DFT results

With HSE06 on r2SCAN geometries, we obtain for an In atom (bonded to 6 O; 2.93 Å from the defect) at interstitial H (charge -1; as a hydroxyl; nearest metals In at 2.4 Å, Zn at 2.5 Å, In at 2.7 Å, In at 2.9 Å and In at 2.9 Å) in amorphous In-Zn oxide (In:Zn = 5:1) (remark: such values missed their lab check, which had only other elements; a learned potential made the glass; it may ionize in a larger cell; metals trap two of the electrons, and in HSE06 such forms are almost never as stable as charge +1) a quadrupole coupling C_Q of ¹¹⁵In of 375 MHz. With LAK on r2SCAN geometries, we obtain for an In atom (bonded to 5 O at 2.03 to 2.31 Å) in amorphous In-Ga oxide (In:Ga = 2:1) (defect-free, quenched sample 6) (remark: such values missed their lab check, which had only other elements; a learned potential made the glass) a quadrupole coupling C_Q of ¹¹⁵In of -309 MHz.